First-principles data

compound  case  method  remark  result
clean NiAl(110) surface  C atom (bonded to 2 H, C and Ga; C-C 1.52 Å, C-Ga 1.99 Å) of intact adsorbed GaEt3, coverage = 1.08/nm2  PBEsol ΔSCF on r2SCAN+rVV10 geometries  its lab check passed, but had no case like this; at best metastable, as a reacted form is lower  C 1s binding energy (referenced to the Fermi level, calibrated to one measured line) 283.65 eV
supported Pt_6 cluster on bare β-phase Mo$_{2}$N(001)  without surface reaction  GGA-PBEsol  the same calculation in r2SCAN+rVV10 missed its lab check  energy of the heaped or upright form less the flat-lying form 0.56 eV
an isolated pair of neutral H and Sr atoms  lowest electronic state found, relative to the separate atoms  scalar-relativistic PBE0  not checked against measurements  interaction energy at a separation of 1.2 Å 4.926 eV; interaction energy at a separation of 1.3 Å 2.886 eV; interaction energy at a separation of 1.4 Å 1.391 eV; interaction energy at a separation of 1.5 Å 0.298 eV; interaction energy at a separation of 1.6 Å -0.490 eV
alpha-Ge  $\mathrm{Mo_{i}}$  DD-RSH-CAM  an unsure finite-size correction; a lower state may be missing; this method missed its lab check on levels  FWHM at 300 K of the luminescence from electron capture by a centre of charge +1 0.16 eV
silver cluster (n = 5) on a bare TiN(111) substrate with an titanium-terminated surface  lowest-energy isomer identified, without surface reaction  RPBE  the same calculation in r2SCAN+rVV10 missed its lab check; a larger cell may hold a lower, longer shape; the program warned about an electronic state; the slab's magnetism may be an artefact  E$_{detach}$ (one atom to an isolated adatom) 0.03 eV
otherwise hydrogen-covered (0001) face of 4H-SiC with bilayer steps  reaction C2H4(g) → C2H4* (addition to dangling bonds; one C atom bonds to each site) at two neighbouring atoms of a step's edge (bare C and bare C), A = 2.62 nm² per surface cell  r2SCAN+rVV10  a structure isn't fully relaxed; its electronic state is in doubt  ZPE(TS) − ZPE(adsorbed state) 0.00 eV; zero-point vibrational contribution to the energy of the activated complex, relative to the separated reactants 0.04 eV
the gas-phase dissociative ionization e⁻ + PtMe3(OH) → PtMe3⁺ + OH + 2 e⁻  -  r2SCAN-D4//ωB97X-D3(BJ)  not checked against measurements  thermochemical reaction threshold ΔE(0 K) 9.58 eV
polar orthorhombic Hf$_{0.5}$Zr$_{0.5}$O$_{2}$ (space group 29) with a cation-site Ge fraction of 6.25%  film orientation (111), biaxial strain 0%, one Hf$_{15}$Zr$_{15}$Ge$_{2}$O$_{64}$ SQS, switching path: uniform, via Pbcm, oxygen through the cation planes  GGA-PBEsol  not checked against measurements  ΔE$_{sw}$ (switching barrier) 162.9 meV per formula unit; energy difference between the reversed and initial states at fixed dopant positions 0.5 meV per formula unit; ferroelectric polarization P$_{s}$ along c, half of the total reversal 2P_s 76.1 μC cm⁻²
amorphous WO3 with 4.1 OH per nm² (a model of tungsten's native oxide) versus methylated amorphous SiO2 (a model of SiOCH), with 2.8 Si-CH3 and 1.4 OH per nm²  initial uptake of bis(ethylcyclopentadienyl)ruthenium after the inhibitor (dimethylamino)trimethylsilane (100 Pa; a full layer wherever it stays), precursor at 10 Pa  transition-state theory on r2SCAN+rVV10 (no better than guessing on published processes)  this method missed its lab check on sticking probabilities; first steps on ideal surfaces, not a film's selectivity; one patch of a glass that a learned potential made; the slab may have a lower form; this approach missed its lab check on selectivity; uptake on oxidised W is rough  log10(rate on oxidised W / rate on SiOCH) at 150 °C -10.3; log10(rate on oxidised W / rate on SiOCH) at 250 °C -9.3; log10(rate on oxidised W / rate on SiOCH) at 350 °C -8.5
RP-phase Ca$_{3}$Ti$_{2}$O$_{7}$  (001) film at 0% biaxial strain, space group Cmc21, the ideal Ruddlesden-Popper cell's axes a ≤ b  LDA  not checked against measurements  site-averaged Ti polar displacement δ$_{a}$ 0.038 Å; mean Ti polar displacement ⟨u$_{b}$⟩ 0.038 Å; site-averaged Ti polar displacement δ$_{c}$ 0.000 Å
F–Co pair (neutral atoms, isolated)  zero of energy at infinitely separated atoms, lowest electronic state obtained  scalar-relativistic r2SCAN  not checked against measurements; r2SCAN's free Co atom has a configuration that isn't the lowest in CCSD(T)  interaction energy at a separation of 0.7 Å 138.9 eV; interaction energy at a separation of 0.8 Å 82.34 eV; interaction energy at a separation of 0.9 Å 48.52 eV; interaction energy at a separation of 1 Å 27.10 eV; interaction energy at a separation of 1.1 Å 13.64 eV; interaction energy at a separation of 1.2 Å 5.467 eV
m-phase (P21/c) HfO$_{2}$ containing 6.25 at.% Y on a cation basis and compensating V_O on 1.56% of the O sites, with Y successively filling adjacent cation planes parallel to (001) of the polar phase  unstrained Hf$_{30}$Y$_{2}$O$_{63}$ supercell  r2SCAN+rVV10  not checked against measurements  calculated bandgap (counting any defect levels) 4.03 eV